Computed values

Crystal; Space group; System; Method; Remark; Result
cleavage of hydrogen from surface-bound CH2NH, with CH2N and H both staying adsorbed, on NbSi2(10-12) terminated by silicon; -; -; r2SCAN+rVV10//rev-vdW-DF2; "the same calculation in rev-vdW-DF2 missed its lab check; the surface itself rearranges"; "E_a from the adsorbed reactant 0.98 eV; E_a,app (from the gas-phase reactant) -1.11 eV"
Hf-doped In2O3 (Ia-3, 9.5×10²⁰ cm⁻³, 3.12% of In sites substituted); -; periodic array of neutral dopants, site beside 6 O, at the undoped r2SCAN lattice, site symmetry 2, no spin-orbit coupling; r2SCAN meta-GGA; "the same calculation in HSE06 missed its lab check; another form is close in energy, and other methods may prefer it"; "calculated band gap change of the undoped host at the same electron concentration in a jellium background -0.020 eV; blue shift of the absorption edge of the undoped host at the same electron concentration in jellium 1.206 eV; optical mass m_opt with the donors replaced by host atoms and jellium at the same free-electron count 0.388 m₀; Drude plasma frequency of the pristine host with the same electron concentration and a uniform compensating background 1.84 eV"
first transition state for Si-Ge bond cleavage by F⁻ in the SiGe cluster model SiH2(OH)-Ge(GeH3)3 in water; -; "3 further explicit waters, etchant at 1 mol/L, associative path; at this point: Si-F forms"; ωB97M-V/SMD//B3LYP-D4; -; "Wiberg index of the scissile Si–Ge bond to the leaving group 0.86; IAO charge on the central Si atom 1.00 e; intrinsic atomic orbital (IAO) charge of the departing germanium -0.20 e; Wiberg bond order of the Si–F bond being formed 0.17"
InGaZnO4 in the amorphous phase; -; "O atom (bonded to 2 In and 2 Zn; 2.74 Å from the defect) at an O vacancy holding two H (charge 0; as two H on metals; the missing O was bonded to 3 In and 1 Ga; nearest metals Ga at 1.7 Å, In at 2.1 Å, In at 2.3 Å, In at 2.6 Å and Zn at 3.4 Å)"; r2SCAN meta-GGA; "not checked against measurements; a learned potential made the glass; with the core hole its sign may differ"; "ΔE_B(O 1s, initial state) with respect to the pristine-film O average -0.41 eV; initial-state O 1s core-level shift (CLS) from the same atom's binding energy in the pristine structure 0.15 eV"
gaseous ZrMe(OMe); -; name: methoxo(methyl)zirconium; ωB97M-V without VV10//ωB97X-D3(BJ); "not checked against measurements; a ground state's spin is unsure"; α_iso (static, electronic) 17.6 Å3
surface step CH3C(C)C(CH3)O* + O* → CH3C(C)C(CH2)O* + OH* on the (0001) face of ruthenium; -; -; harmonic transition-state theory on optB88-vdW//rev-vdW-DF2; "the same calculation in rev-vdW-DF2 missed its lab check on barriers; the barrier may be too low, as DFT didn't follow the whole path"; "log10 of the forward rate constant in s⁻¹ at 200 °C, per site at unit coverages -0.4; log10 of the forward rate constant in s⁻¹ at 300 °C, per site at unit coverages 1.8; log10 of the forward rate constant in s⁻¹ at 400 °C, per site at unit coverages 3.3; 300 °C reverse rate constant per site at unit coverages, log10(k/s⁻¹) 7.0"
In-Ga-Zn oxide (amorphous, 2:1:2 metal atomic ratio); -; "O atom (neighbours Zn at 1.99 Å (which has 4 O), Zn at 1.99 Å (4 O), In at 2.16 Å (5 O), In at 2.26 Å (6 O); 2.7 Å from the defect) at interstitial H (charge 0; as H on metal; nearest metals Zn at 1.7 Å, In at 2.0 Å, Zn at 3.1 Å, In at 3.2 Å and Ga at 3.3 Å)"; LAK on r2SCAN geometries; "a learned potential made the glass; the structure isn't a minimum in HSE06; this form is never the stable one in HSE06"; "¹⁷O Fermi contact term -27.0 MHz; principal ¹⁷O HFCC (smallest in magnitude) -13.2 MHz; intermediate-magnitude principal component of the oxygen-17 hyperfine interaction -13.4 MHz; principal value of A(¹⁷O) with the largest magnitude -54.6 MHz"
ZrO2 in the tetragonal P42/nmc structure with Ta replacing 6.25% of the cations and N replacing 3.12% of the anions; -; stress-free, one quasi-random Zr30Ta2O62N2 cell; r2SCAN+rVV10; -; "average Bader charge per Ta atom 2.90 e; average Bader charge per Zr atom 2.69 e; average Bader charge per O atom -1.34 e; average Bader charge per N atom -1.63 e"
vapor-phase elimination of atomic O from NCO to give CN; -; parent molecule: the neutral radical of the isocyanato ligand; B2GP-PLYP-D3(BJ)//ωB97X-D3(BJ); not checked against measurements; BDE at 0 K 5.90 eV
gas-phase reaction Cu(acac)(NH3) → Cu(acac) + NH3; -; acac: acetylacetonato; a collision-limit estimate on r2SCAN-D4//PBE0-D3(BJ); not checked against measurements; "upper limit of log10 k∞ (k∞ in s⁻¹) at 200 °C 2.9; upper limit of log10 k∞ (k∞ in s⁻¹) at 300 °C 5.3; upper limit of log10 k∞ (k∞ in s⁻¹) at 400 °C 7.0"
slab model of the orthorhombic Pca21 Hf0.5Zr0.5O2 (001) surface (free-standing, 6 cation layers); -; polar axis c, Hf and Zr in alternate planes, at -1.5% biaxial strain, bare, faces named by its polarization as cut; LDA on r2SCAN+rVV10 geometries; not checked against measurements; excess energy of the equally strained parent bulk over the zero-strain bulk monoclinic polymorph (P21/c) 41.4 meV per cation
W (tungsten); Im-3m, cubic; freestanding [111]-oriented nanowire, 0.86 nm in diameter,, 10 atoms per repeat; PBEsol on rescaled r2SCAN geometries; not checked against measurements; "E − E_bulk per atom at 0 K 1.804 eV atom⁻¹; excess energy per unit nominal surface area at 0 K 3.93 J m-2"
dissociative electron attachment to gas-phase (CH2SiH3)2 yielding SiH3CH2CH2SiH2⁻ + H; -; parent molecule: 1,4-disilabutane; PBE0-D3(BJ)//ωB97X-D3(BJ); not checked against measurements; thermodynamic threshold (T = 0 K) 2.41 eV
WCl5···SiH(OSiH3)3 reactant complex leading to W(Si(OSiH3)3)Cl4 and HCl in the gas phase; -; "doublet; second reactant: a molecular model of a hydride; surface modeled: silica"; PBE0-D3(BJ)//ωB97X-D3(BJ); "not checked against measurements; strong spin-orbit coupling is left out"; H(298 K) − ΣH(free reactants, 298 K) -51.4 kJ/mol
AlN (aluminum nitride); -; N vacancy (V_N), in its lowest form at each charge; DD-r2SCAN; not checked against measurements; "relaxation volume for q = +1, E_F at the VBM -0.4 Å3; V_rel (q = +1, E_F = CBM) 6.7 Å3; ∂E^f/∂ε_biax, (001) plane, tensile ε > 0, q = +1, E_F = VBM 102 meV/%; strain sensitivity of the charged-state formation energy at the VBM, q = +1, uniaxial tensile stress along [100], signed per unit tensile strain 36 meV/%"
β-silicon nitride; -; C-vacancy pair (C_Si–V_N), in its lowest form at each charge; HSE06 hybrid DFT; not checked against measurements; "(0/+) CTL above the VBM 3.10 eV; pressure coefficient of ε(+1/0) − E_V 1 meV/GPa; shift per unit pressure of the (+1/0) trap depth measured from the conduction band edge, E_C − E_T 13 meV/GPa"
gas-phase DI channel e⁻ + MoBr4 → 2e⁻ + MoBr3⁺ + Br; -; -; CCSD(T)//ωB97X-D3(BJ); not checked against measurements; thermodynamic threshold (T = 0 K) 11.45 eV
gas-phase ion-pair formation e⁻ + SiMe3(nBu) → SiMe2(nBu)⁺ + CH3⁻ + e⁻; -; -; ωB97M-V//ωB97X-D3(BJ); not checked against measurements; thermodynamic threshold (T = 0 K) 9.58 eV
LiGe; I4_1/amd, tetragonal; r2SCAN structure; r2SCAN + Boltzmann transport with a constant mean free path; this method missed its lab check; "ordinary R_H at 295 K (H ∥ a, low-field limit, negative if electron-like) 5.76 ×10⁻¹⁰ m³/C; ordinary weak-field Hall coefficient at 295 K with the field along the c axis (negative for electron-like carriers) 1.07 ×10⁻¹⁰ m³/C; direction-averaged initial slope dρ_H/dB of the ordinary Hall resistivity at 295 K (negative if electron-like) 4.20 ×10⁻¹⁰ m³/C"
SiOCH, modeled as methylated amorphous SiO2 with 2.8 Si-CH3 and 1.4 OH per nm²; -; reaction PH3 → PH2* + H* (with the H going to the surface's O, opening one of the surface's Si-O bonds), 1.45 nm² cell, gas at 10 Pa; transition-state theory on ωB97M-V//r2SCAN+rVV10; "r2SCAN+rVV10 missed its lab check on sticking probabilities; a lower path may exist; one patch of a glass that a learned potential made; the product can fall back, so it assumes a further step that takes 1 s; the slab may have a lower form; with estimated vibrations"; "log10 of the net rate per site in s⁻¹ at 150 °C, ignoring competing reactions -30.1; log10 of the net rate per site in s⁻¹ at 250 °C, ignoring competing reactions -26.4; log10 of the net rate per site in s⁻¹ at 350 °C, ignoring competing reactions -24.2; log10 of the net rate per site in s⁻¹ at 450 °C, ignoring competing reactions -22.6"
H-covered Si(001)-2×1 with one Sn atom in place of the first atom's dimer partner; -; reaction H* + H* → H2(g) (recombinative desorption) at neighbouring atoms of two dimers in one row (Si-H and Si-H), 2.36 nm² cell; r2SCAN+rVV10; -; "zero-point energy correction to the activation energy -0.10 eV; difference in zero-point energy between the separated products and the reactant state (products minus reactant) -0.16 eV"
otherwise H-saturated Si(110) surface; -; band of the Si-H stretch of SiH bonded to two Cl and Si (one mode per cell) at the reacting site after the step SiHCl3(g) → SiHCl2* + Cl* (at two bonded surface atoms (bare Si and bare Si)), 1.3 nm² cell; DFT (PBEsol); the product may have lower forms; average length of the bonds undergoing the stretching vibration 1.491 Å
dissociative electron attachment to gas-phase ScOCl yielding Cl⁻ and ScO; -; -; CCSD(T)//ωB97X-D3(BJ); not checked against measurements; thermodynamic threshold (T = 0 K) 1.23 eV
In-Ga-Zn oxide (amorphous, 5:1:3 metal atomic ratio); -; "O atom (bonded to 3 In and 1 Zn; 3.81 Å from the defect) at interstitial H (charge +1; as a hydroxyl; nearest metals Zn at 2.2 Å, Ga at 2.5 Å, In at 2.7 Å, In at 2.7 Å and In at 2.7 Å)"; LAK on r2SCAN geometries; "such values missed their lab check; a learned potential made the glass; the structure isn't a minimum in HSE06"; ¹⁷O quadrupole coupling constant (C_Q) -1.34 MHz
pristine Al(100); -; recoil ejection of Al from the surface, kick 25° from the outward normal at a random open azimuth to the Al atom, which has 8 Al-Al bonds to the surface and is outermost, 1.27 nm² cell at 0 K; r2SCAN molecular dynamics; not checked against measurements; "est. post-escape outward K.E. of Al (recoil energy 5.666 eV) 0.03 eV; est. post-escape outward K.E. of Al (recoil energy 5.978 eV) 0.35 eV; est. post-escape outward K.E. of Al (recoil energy 6.817 eV) 1.11 eV"
Y,Ta-codoped polar orthorhombic HfO2 (Pca2₁) with 6.25% Y and 6.25% Ta on the cation sites; -; (001) film at -2% biaxial strain, one quasi-random Hf28Y2Ta2O64 cell, single domain, axis 1 the long one and 3 along the polarization as counted from fluorite; r2SCAN+rVV10; not checked against measurements; "piezoelectric modulus e33 -0.84 C/m²; piezoelectric modulus e31 -0.92 C/m²; piezoelectric modulus e32 -1.47 C/m²; piezoelectric modulus e15 -0.02 C/m²; piezoelectric modulus e24 0.82 C/m²"
Ni(cyclo[CCHCHCHCH])(CH2CHCH2) adsorbed on Al/Ni-terminated NiAl(110) precovered with 3.2 I per nm²; -; 0.94 nm² cell; rev-vdW-DF2; the layer rearranges into a higher form than its reference, and a lower one may exist; "d_min(Ni–Al), adsorbate Ni to surface Al 2.51 Å; shortest Ni_ads–Ni_surf distance 2.53 Å; d_min(C–Ni), adsorbate C to surface Ni 2.03 Å; d_min(C–Al), adsorbate C to surface Al 2.12 Å; d_max(Ni-C) within the adsorbate 2.12 Å; max. C-C bond length (adsorbate) 1.48 Å"
GaAs (gallium arsenide); F-43m, cubic; ordered substitutional alloy with Ge occupying 1/8 of the Ga sites, neutral Ga7GeAs8 cell of symmetry F-43m, in tension along [111], other stresses relaxed; r2SCAN meta-GGA; -; "lateral strain normal to both the tensile axis and [1-10] at 1% elongation -0.3 %; lateral strain normal to both the tensile axis and [1-10] at 2.5% elongation -0.6 %; lateral strain normal to both the tensile axis and [1-10] at 5% elongation -1.1 %; lateral strain normal to both the tensile axis and [1-10] at 7.5% elongation -1.5 %; lateral strain normal to both the tensile axis and [1-10] at 10% elongation -1.8 %; lateral strain normal to both the tensile axis and [1-10] at 12.5% elongation -2.0 %"
oxygen vacancy near the a-Al2O3/β-Ga2O3(-201) interface; -; 3.4 Å into the amorphous Al2O3 from interface 2, at a site bonded to 3 Al, Fermi level at the VBM of β-Ga2O3, against O2 molecules; r2SCAN meta-GGA; "one site in one model; not checked against measurements"; "formation energy, charge state +1 4.05 eV; formation energy, charge state 0 6.93 eV"
perovskite compound SmAlO3; -; stress-free, space group Pnma; r2SCAN+rVV10; "not checked against measurements; 4f levels left out"; "VBM O fraction 0.93; VBM Sm fraction 0.07; Sm contribution to the conduction band minimum 0.83; O contribution to the conduction band minimum 0.17"
short-circuited MoN(0001)/Pca2_1-ZrO2(111)/MoN(0001) heterostructure with each electrode terminated by its N plane; -; 6 cation planes thick, NiAs-type MoN strained to fit the film, abrupt single-domain model, polarization counted from cubic fluorite; PBEsol on r2SCAN+rVV10 geometries; "the same calculation in HSE06 missed its lab check; an electrode reconstructed; the film became distorted at an interface"; "Φ_n (P pointing away from the interface) 2.51 eV; n-type Schottky barrier with polarisation pointing towards the interface 2.25 eV; depth of the valence-band maximum below the electrode Fermi level (P away from the interface) 1.34 eV; Φ_p (P pointing toward the interface) 1.59 eV"
the gas-phase reaction CH3CH(CH3)CH3 → CH3C(CH2)CH3 + H2; -; -; PBE0-D3(BJ); not checked against measurements; "ΔH_r(T = 298 K) 131.0 kJ/mol; ΔS_rxn (298 K, 1 bar) 127 J/(mol K)"